Computed values

[LDA] hexagonal MoTe2, neutral Mo monovacancy, supercell size: 24 atoms, chemical potential limit: Te-rich (remark: doubtful: it includes the strain energy of another functional's geometry): formation energy E_f = 2.53 eV
[PBEsol] Tl2ZnGeSe4 in #121, neutral Zn monovacancy, supercell size: 32 atoms, reference: pure elements: formation energy E_f = 2.53 eV
[optB88-vdW] HfZrMoN3 in #156, neutral Zr monovacancy (site 1 of 2), supercell size: 48 atoms, reference: pure elements (remark: doubtful: it includes the strain energy of another functional's geometry): formation energy E_f = 1.73 eV
[optB88-vdW] Ti2W3CN4 in #156, neutral W-on-Ti antisite (site 1 of 2), supercell size: 40 atoms, reference: pure elements (remark: doubtful: it includes the strain energy of another functional's geometry): formation energy E_f = 1.93 eV